{"formula": "Rh-substituting Mg at the [001] symmetric tilt Σ5 (310) grain boundary in CsCl-type RhAl", "case": "most open Rh substitutional site, solute coverage 1/0.84 nm⁻²", "xc": "r2SCAN", "remark": "not checked against measurements", "segregation energy from a substitutional site in bulk RhAl (negative if bound) [eV]": -1.29}